{"compound": "InSe (0001) (P-6m2) with a ZrO2 (111) (Fm-3m) overlayer", "method": "r²SCAN+rVV10 with HSE06 band edges", "valence band discontinuity ΔEv (positive if higher in ZrO2) [eV]": -2.39, "conduction band discontinuity ΔEc (positive if higher in ZrO2) [eV]": 1.50}
{"compound": "I41/amd TiO2(112) on C2/m As2Te3(001)", "method": "r²SCAN+rVV10 with HSE06 band edges", "valence band discontinuity ΔEv (positive if higher in TiO2) [eV]": -3.32, "conduction band discontinuity ΔEc (positive if higher in TiO2) [eV]": -0.39}
{"compound": "ZnSnAs2 (100) (I-42d) with an InAs (100) (F-43m) overlayer, lattice match 3", "method": "HSE06", "remark": "not checked against measurements", "valence band discontinuity ΔEv (positive if higher in InAs) [eV]": -0.16, "conduction band discontinuity ΔEc (positive if higher in InAs) [eV]": -0.54}
{"compound": "AlAs (110) (F-43m) with a CdSiAs2 (110) (I-42d) overlayer", "method": "r²SCAN+rVV10 with dielectric-dependent hybrid r²SCAN band edges", "remark": "not checked against measurements", "valence band discontinuity ΔEv (positive if higher in CdSiAs2) [eV]": 0.45, "conduction band discontinuity ΔEc (positive if higher in CdSiAs2) [eV]": -0.25}
{"compound": "BaSiF6 (10-10) (R-3m) with a Sc2O3 (100) (Ia-3) overlayer", "method": "r²SCAN+rVV10 with HSE06 band edges", "valence band discontinuity ΔEv (positive if higher in Sc2O3) [eV]": 3.60, "conduction band discontinuity ΔEc (positive if higher in Sc2O3) [eV]": -1.03}
{"compound": "ZnTe (110) (F-43m) with a TiNiSn (110) (F-43m) overlayer", "method": "r²SCAN+rVV10 with HSE06 band edges", "valence band discontinuity ΔEv (positive if higher in TiNiSn) [eV]": 0.70, "conduction band discontinuity ΔEc (positive if higher in TiNiSn) [eV]": -0.74}
{"compound": "BaNiO3 (10-10) (P63/mmc) with a RbTmO2 (0001) (R-3m) overlayer", "method": "r²SCAN+rVV10 with HSE06 band edges", "remark": "4f levels left out", "valence band discontinuity ΔEv (positive if higher in RbTmO2) [eV]": 1.88, "conduction band discontinuity ΔEc (positive if higher in RbTmO2) [eV]": 3.80}
{"compound": "V2O5 (001) (P21/m) with a SrF2 (111) (Fm-3m) overlayer", "method": "r²SCAN+rVV10 with HSE06 band edges", "valence band discontinuity ΔEv (positive if higher in SrF2) [eV]": 0.65, "conduction band discontinuity ΔEc (positive if higher in SrF2) [eV]": 6.88}
{"compound": "CdSiAs2 (110) (I-42d) with a ZnSnP2 (110) (I-42d) overlayer", "method": "r²SCAN+rVV10 with dielectric-dependent hybrid r²SCAN band edges", "remark": "not checked against measurements", "valence band discontinuity ΔEv (positive if higher in ZnSnP2) [eV]": -0.13, "conduction band discontinuity ΔEc (positive if higher in ZnSnP2) [eV]": 0.11}
{"compound": "CuGaSe2 (110) (I-42d) with a CuInS2 (110) (I-42d) overlayer", "method": "HSE06", "valence band discontinuity ΔEv (positive if higher in CuInS2) [eV]": -0.25}
{"compound": "InP (110) (F-43m) with a ZnSe (110) (F-43m) overlayer", "method": "r²SCAN+rVV10", "valence band discontinuity ΔEv (positive if higher in ZnSe) [eV]": -0.37}
{"compound": "I-42d MgGeP2(110) on I-42d AgAlSe2(110), fit 2", "method": "r²SCAN+rVV10", "remark": "this method missed its lab check", "valence band discontinuity ΔEv (positive if higher in MgGeP2) [eV]": 0.22, "conduction band discontinuity ΔEc (positive if higher in MgGeP2) [eV]": 0.13}
{"compound": "La2O3 (110) (Ia-3) with an InGaSb2 (100) (P-4m2) [zincblende (110)] overlayer", "method": "r²SCAN+rVV10 with HSE06 band edges", "valence band discontinuity ΔEv (positive if higher in InGaSb2) [eV]": 2.40, "conduction band discontinuity ΔEc (positive if higher in InGaSb2) [eV]": -2.40}
{"compound": "CdSiAs2 (110) (I-42d) with an AgGaSe2 (110) (I-42d) overlayer, lattice match 3", "method": "HSE06", "remark": "this method missed its lab check", "valence band discontinuity ΔEv (positive if higher in AgGaSe2) [eV]": -0.50, "conduction band discontinuity ΔEc (positive if higher in AgGaSe2) [eV]": -0.57}
{"compound": "TiO2 (101) (I41/amd) with a Ca2Sn (001) (Pnma) overlayer", "method": "r²SCAN+rVV10 with HSE06 band edges", "valence band discontinuity ΔEv (positive if higher in Ca2Sn) [eV]": 3.46, "conduction band discontinuity ΔEc (positive if higher in Ca2Sn) [eV]": 0.24}
{"compound": "P63mc ZnS(10-10) [4H polytype] on P-421m BaSe3(100)", "method": "r²SCAN+rVV10 with HSE06 band edges", "valence band discontinuity ΔEv (positive if higher in ZnS) [eV]": -0.75, "conduction band discontinuity ΔEc (positive if higher in ZnS) [eV]": 0.83}
{"compound": "SnO2 (100) (P42/mnm) with a SrCaGe (001) (Pnma) overlayer", "method": "r²SCAN+rVV10 with HSE06 band edges", "valence band discontinuity ΔEv (positive if higher in SrCaGe) [eV]": 3.42, "conduction band discontinuity ΔEc (positive if higher in SrCaGe) [eV]": 1.42}
{"compound": "CuCl (110) (F-43m) with a Si (110) (Fd-3m) overlayer", "method": "r²SCAN+rVV10 with HSE06 band edges", "remark": "this method missed its lab check", "valence band discontinuity ΔEv (positive if higher in Si) [eV]": 0.83, "conduction band discontinuity ΔEc (positive if higher in Si) [eV]": -0.42}
{"compound": "Bi2Te2Se (0001) (R-3m) with a ZrO2 (101) (P42/nmc) overlayer", "method": "r²SCAN+rVV10 with HSE06 band edges", "valence band discontinuity ΔEv (positive if higher in ZrO2) [eV]": -2.60}
{"compound": "Fm-3m NaF(100) on P41212 SiO2(001)", "method": "r²SCAN+rVV10 with HSE06 band edges", "valence band discontinuity ΔEv (positive if higher in NaF) [eV]": -0.01, "conduction band discontinuity ΔEc (positive if higher in NaF) [eV]": 1.27}
{"compound": "CdSiAs2 (101) (I-42d) with a MgO (100) (Fm-3m) overlayer", "method": "r²SCAN+rVV10 with HSE06 band edges", "valence band discontinuity ΔEv (positive if higher in MgO) [eV]": -2.07, "conduction band discontinuity ΔEc (positive if higher in MgO) [eV]": 3.17}
{"compound": "P63mc InN(11-20) on P63/mmc WS2(0001)", "method": "r²SCAN+rVV10 with HSE06 band edges", "valence band discontinuity ΔEv (positive if higher in InN) [eV]": -0.05, "conduction band discontinuity ΔEc (positive if higher in InN) [eV]": -0.87}
{"compound": "P21/c LaTaO4(100) on F-43m GaAs(110)", "method": "r²SCAN+rVV10 with HSE06 band edges", "valence band discontinuity ΔEv (positive if higher in LaTaO4) [eV]": -3.95, "conduction band discontinuity ΔEc (positive if higher in LaTaO4) [eV]": -0.26}
{"compound": "BaTe3 (001) (P-421m) with a KI (100) (Fm-3m) overlayer", "method": "r²SCAN+rVV10 with HSE06 band edges", "valence band discontinuity ΔEv (positive if higher in KI) [eV]": -0.19, "conduction band discontinuity ΔEc (positive if higher in KI) [eV]": 3.14}